According to r2SCAN molecular dynamics, the aluminum recoil atom in aluminum nitride (AlN) in P6_3mc (192-atom wurtzite supercell at 0 K, primary knock-on atom bound to 4 N, impulse approx. 3° from [10-10] and 59° from aiming at a bonded neighbour, launch line offset 0.5 Å from the N atom 3.6 Å ahead) (remark: not checked against measurements; a lower window of damage may have been missed; from the kinematics of one head-on collision with a free atom) has a threshold H ion energy for any lasting displacement damage of 670 eV, a threshold He ion energy for any lasting displacement damage of 207 eV, a threshold B ion energy for any lasting displacement damage of 114 eV, a threshold F ion energy for any lasting displacement damage of 95.9 eV, a threshold Ar ion energy for any lasting displacement damage of 96.6 eV and a threshold As ion energy for any lasting displacement damage of 119 eV. According to r2SCAN+rVV10//rev-vdW-DF2, the reaction C2H2* → 2 CH* on Sc/Si-terminated ScSi(010) (axes c < a < b) (remark: the same calculation in rev-vdW-DF2 missed its lab check) has a forward barrier Ea,fwd, referenced to the adsorbed reactant of 1.36 eV and an ETS relative to the gas-phase reactant of -0.85 eV. According to r2SCAN+rVV10, an isolated Nb adatom at a close-packed step edge of Pt(100) (remark: this method missed its lab check on barriers; the adatom is metastable, as it's lower once it enters or rearranges the surface) has an Ea for hopping along the step foot of 1.047 eV. According to HSE06, Cl on C's site next to interstitial F in 4H-SiC in P63mc (4H polytype, charge +1, spin 1/2, on the hexagonal site of C, about C1 symmetry, nucleus: F with 1 Si at 1.75 Å, part of the defect, 2.81 Å from the atom with the most spin) (remark: in a test radical the isotropic part was over 25% off the all-electron value) has a smallest-magnitude principal value of the ¹⁹F hyperfine tensor of 1.86 MHz, a ¹⁹F hyperfine A-tensor eigenvalue with the second-largest absolute value of -2.50 MHz, a largest-magnitude principal value of the ¹⁹F hyperfine tensor of -4.15 MHz and a core-polarization contribution to the isotropic ¹⁹F hyperfine constant of -0.36 MHz. According to PBEsol, diffusion of the pair of substitutional Cl and a vacancy on Si sites along the (211) twin boundary in C11b MoSi2 (remark: not checked against measurements) has a [1-20] migration barrier of 2.23 eV, a [21-5] migration barrier of 2.23 eV and a lowest activation energy for migration along the boundary minus that in the bulk of 0.83 eV. According to HSE06 on r2SCAN geometries, an O atom (bonded to 3 In and 1 Ga at 1.89 to 2.27 Å) in amorphous phase of In-Ga-Zn-O with 3:1:1 cation stoichiometry (quenched sample no. 5, free of defects) (remark: such values missed their lab check; a learned potential made the glass; the sign means little, as η is near 1) has a C_Q(¹⁷O) of 3.32 MHz. According to r2SCAN+rVV10, the reaction S-S + HBr → S-Br + H-S of one molecule with one S-S bond in amorphous GeS2 (at one 2.05 Å bond picked for a low transition state, with the attacked S bonded to 1 S and 1 Ge, and the leaving S to 1 S and 1 Ge at an angle of 101° to the bond) (remark: not checked against measurements; a learned potential made the glass) has an encounter complex energy relative to the infinitely separated molecule and glass of -0.46 eV. According to DD-RSH-CAM, a substitutional sodium impurity at the aluminum site in zincblende AlP has a (0/+) level relative to the valence band maximum of 0.43 eV. According to rev-vdW-DF2//r2SCAN+rVV10, the ligand transfer F* + Hacac → acac* + HF, which hands acac to a top Zn atom (originally bonded to 5 F) on ZnF2(110) (1.65 nm² cell) (remark: r2SCAN+rVV10 missed its lab check on barriers; a lower path may exist) has an intrinsic barrier from the adsorbed state of 0.98 eV, an energy of the transition state relative to the isolated reactants of -0.48 eV and an energy barrier of the back reaction from the adsorbed products of 0.08 eV. At the HSE06 level, oxygen vacancy near the interface of silicon (001) with HfSiO4 (0.7 Å on the HfSiO4 side of interface 2, the lower Si(001)/HfSiO4 interface, site bonded to 2 Hf, 1 Si) (remark: one site in one model; a metastable level; not converged with the cell's size; a lower structure may be missing; this method missed its lab check) shows an Et − Ev (+2/+1), Si of 0.15 eV, a thermodynamic transition level (+2/+1), energy below the conduction band minimum of Si of 0.98 eV, a +2/+1 CTL referenced to the VBM of amorphous HfSiO4 of 3.47 eV and a trap level (+2/+1) below EC of a-HfSiO4 of 2.43 eV. According to ωB97M-V/C-PCM//B3LYP-D4, the aqueous cleavage of the Ge-Ge bond of Ge(OH)2F-GeH3 (a cluster model of germanium) by F⁻ (3 further explicit waters, etchant at 1 mol/L, associative path) (remark: this method missed its lab check; B3LYP-D4 and ωB97M-V disagree, so the saddle may be misplaced; a lower path may exist; ωB97M-V's barriers for Ge and SiGe are far above those from measured etch rates) has a Gibbs free energy of activation ΔG‡ at 25 °C for the greatest climb from the reactants or any previously reached minimum of 124.7 kJ mol⁻¹ and a log10 of the pseudo-first-order Eyring rate constant per bond in s⁻¹ at 25 °C and 1 mol/L etchant of -9.1. At the r2SCAN with a full core hole level, an O atom (neighbours Zn at 1.95 Å (which has 3 O), Zn at 1.96 Å (4 O), Zn at 1.98 Å (5 O), Zn at 1.99 Å (4 O); 2.65 Å from the defect) at an O vacancy (charge 0; the missing O was bonded to 1 Ga and 3 Zn; nearest metals Zn at 1.4 Å, Ga at 1.7 Å, Zn at 1.9 Å, Zn at 2.4 Å and Zn at 3.4 Å) in amorphous GaZnO_x (Ga/Zn = 1/2) (remark: such values missed their lab check; a learned potential made the glass) shows an O K-edge XAS onset shift vs. the same atom in the defect-free structure of -0.22 eV and a shift in the center of gravity of the O K-edge absorption relative to the same atom without the defect of -0.02 eV.